DFT results

We ran a collision-limit estimate on ωB97M(2)//PBE0-D3(BJ) on the gas-phase reaction Hf(SiMe3)Cl3 → HfCl3 + SiMe3 (remark: not checked against measurements) and found that its log10 of the upper limit to the high-pressure-limit rate constant (s⁻¹) at 200 °C is -9.6, its log10 of the upper limit to the high-pressure-limit rate constant (s⁻¹) at 300 °C is -4.6 and its log10 of the upper limit to the high-pressure-limit rate constant (s⁻¹) at 400 °C is -1.0.

When the CO⁺ + Pd + 2e⁻ fragmentation channel of gas-phase Pd(CO) under electron ionization is calculated with ωB97M-V//ωB97X-D3(BJ) (remark: not checked against measurements), the thermochemical threshold at 0 K is 15.73 eV.

We ran RPBE//r²SCAN+rVV10 on the reaction In(CH3)3(g) → In(CH3)2* + CH3* (dissociative adsorption; In(CH3)2 goes to the N atom and CH3 to the Al atom) at two top atoms that surface each other across a trough (bare Al and bare N) on clean AlN (10-10) (surface supercell of 1.23 nm²) (remark: not checked against measurements) and found that its precursor-state adsorption energy before reaction (negative = bound) is -0.79 eV and its reaction energy ΔE, separated reactants → product is -1.01 eV.

We ran r²SCAN-D4//ωB97X-D3(BJ) on the gas-phase dissociative electron attachment e⁻ + Ni(MeCp) → Ni + MeCp⁻ (remark: not checked against measurements; an electronic state is unsure) and found that its thermochemical threshold at 0 K is 1.12 eV.